First-principles data

Formula  Symmetry  System  Functional  Remark  Result
monoclinic ClF5Li6  No. 10  S_F center (site 2 of 3), 1 of 10 replaced  revPBE  doubtful  total magnetic moment per cell 0.077 μB; maximum site-projected spin moment 0.033 μB
MoWO6  P4mm  N substituting for O (next to 1 W), 1 in 24  GGA-PBE  -  total magnetic moment per cell 1 μB; maximum site-projected spin moment 0.394 μB
rhombohedral Al2AsP  No. 160  Ge_P center, +1.2% biaxial strain in the (0001) plane (cubic {111}), 1 in 7 substituted  rSCAN  doubtful  total magnetic moment per cell 0.955 μB
GeSi9  R3m  Ga substituting for Si (site 5 of 9), 1 in 36  r²SCAN  doubtful: two programs disagree under PBEsol  total magnetic moment per cell 0.482 μB
zinc-blende InAs  F-43m  neutral In vacancy, 32-atom cell  GGA-PBE  doubtful: the moment doesn't fit the electron count, so bands are partly filled on this k-mesh  total magnetic moment per cell 1.667 μB; maximum site-projected spin moment 0.083 μB
Ba2SnTiO6  Fm-3m  In substituting for Sn, 1 in 4  DFT-LDA  doubtful  total magnetic moment per cell 0.328 μB; maximum site-projected spin moment 0.026 μB
trigonal GaIn3Se3Te  No. 156  Si_In center (next to 1 In and 3 Se), 16.7% Si-doped  r2SCAN+rVV10  doubtful  total magnetic moment per cell 0.184 μB; maximum site-projected spin moment 0.048 μB
rhombohedral bismuth sodium titanate  No. 146  Sb_Ti center (3-fold site), 1 of 8 replaced  AM05  -  total magnetic moment per cell 0.925 μB; maximum site-projected spin moment 0.186 μB
orthorhombic MgO8Zn7  No. 38  neutral V_Zn center (site 2 of 4), periodic cell with 32 atoms  GGA-PBEsol  doubtful: the moment doesn't fit the electron count, so bands are partly filled on this k-mesh  total magnetic moment per cell 1.895 μB; maximum site-projected spin moment 0.281 μB
GeSi3  P-4m2  neutral Ge vacancy, 64-atom cell  HSE  doubtful  total magnetic moment per cell 0.000 μB
tetragonal O4TaTi  No. 109  Mn_Ti center, 25% Mn-doped  HSE03  -  total magnetic moment per cell 6.988 μB; maximum site-projected spin moment 4.126 μB
monoclinic Na2NiO2  No. 12  Cu_Ni center, 1 of 7 replaced  GGA-PBEsol  doubtful: it relaxed to a cell whose proportions differ from the given one's by over 8%  total magnetic moment per cell 1 μB; maximum site-projected spin moment 0.534 μB
trigonal Cu3IrPt2  No. 156  Ga_Pt center (next to 6 Cu and 6 Pt), 25% Ga-doped  DFT-LDA  doubtful  total magnetic moment per cell 0.000 μB
tetragonal zirconium germanate  No. 119  Sc_Zr center, 1 of 5 replaced  r²SCAN  -  total magnetic moment per cell 1 μB; maximum site-projected spin moment 0.136 μB
hexagonal F10NaSb3  No. 173  Pb_Sb center, 1 of 6 replaced  RPBE  -  total magnetic moment per cell 1 μB; maximum site-projected spin moment 0.406 μB
tetragonal GeHfNi  No. 119  neutral Ni_Hf center, (001) biaxial strain ε = +2% (indexed on the ordered crystal's axes), 24 atoms per cell  AM05  -  total magnetic moment per cell 1.9 μB; maximum site-projected spin moment 0.809 μB
monoclinic Ge2Si3  No. 8  neutral V_Ge center (next to 4 Si), periodic cell with 30 atoms  revPBE  doubtful  total magnetic moment per cell 0.444 μB; maximum site-projected spin moment 0.080 μB
SnO  Pmn21  neutral H interstitial, under +2.4% of biaxial strain in the (010) plane, 32-atom cell  r²SCAN  -  total magnetic moment per cell 1 μB; maximum site-projected spin moment 0.063 μB
ZrNI  R-3m  neutral N vacancy, 24-atom cell  DFT-LDA  doubtful  total magnetic moment per cell 0.002 μB; maximum site-projected spin moment 0.000 μB
tetragonal LuNaO2  No. 141  Pb_Na center, 1 of 8 replaced  GGA-PBE  -  total magnetic moment per cell 0.997 μB; maximum site-projected spin moment 0.261 μB
monoclinic O8Si3Zr  No. 5  N_O center (site 2 of 4), 1 of 16 replaced  GGA-PBE  -  total magnetic moment per cell 1 μB; maximum site-projected spin moment 0.908 μB
orthorhombic GeO8SiSn2  No. 44  Bi_Sn center (site 2 of 2), 16.7% Bi-doped  r2SCAN+D3(BJ)  doubtful  total magnetic moment per cell 0.481 μB; maximum site-projected spin moment 0.108 μB
trigonal Al4SSe3  No. 156  Si_Al center (site 2 of 4), 1 of 16 replaced  r2SCAN+D3(BJ)-ATM  doubtful  total magnetic moment per cell 0.111 μB; maximum site-projected spin moment 0.004 μB
orthorhombic hafnium titanate  No. 31  neutral V_Hf center, periodic cell with 24 atoms  vdW-DF2  doubtful: the cell isn't fully relaxed  total magnetic moment per cell 4 μB; maximum site-projected spin moment 0.997 μB
α-TiCl3  R-3  neutral Ti vacancy, 32-atom cell  DFT-LDA  -  total magnetic moment per cell 3.685 μB; maximum site-projected spin moment 0.894 μB
orthorhombic LAO  No. 74  Zn_Al center, 1 of 8 replaced  PBE+D3(BJ)  doubtful: a missing or small moment may come from starting with too little spin, or none  total magnetic moment per cell 0.000 μB; maximum site-projected spin moment 0.000 μB
rhombohedral aluminum nitride  No. 166  neutral V_Al center, biaxial ε_∥ = +0.8% on (111), 32 atoms/cell  PBE+D3(BJ)  doubtful: the moment doesn't fit the electron count, so bands are partly filled on this k-mesh  total magnetic moment per cell 0.892 μB; maximum site-projected spin moment 0.033 μB
orthorhombic Hf2MoO8Zr  No. 38  neutral V_O center (site 4 of 6), periodic cell with 24 atoms  revTPSS  -  total magnetic moment per cell 6 μB; maximum site-projected spin moment 2.549 μB
pyrochlore Mn2O7Y2  -  neutral V_Mn center, periodic cell with 44 atoms  vdW-DF-cx  -  total magnetic moment per cell 17 μB; maximum site-projected spin moment 2.611 μB
rhombohedral AlInN2  No. 166  neutral V_In center, (0001) biaxial strain ε = -0.5% (indexed on the ordered crystal's axes), 28 atoms per cell  GGA-PBEsol  doubtful: the moment doesn't fit the electron count, so bands are partly filled on this k-mesh  total magnetic moment per cell 0.630 μB; maximum site-projected spin moment 0.047 μB
monoclinic Al3As5In2  No. 5  neutral In_As center (site 3 of 3), periodic cell with 40 atoms  PBEsol+D3(BJ)  doubtful  total magnetic moment per cell 0.377 μB; maximum site-projected spin moment 0.032 μB
trigonal MoSe4W  No. 164  Nb_W center, 1 of 6 replaced  DFT-LDA  doubtful  total magnetic moment per cell 0.000 μB; maximum site-projected spin moment 0.000 μB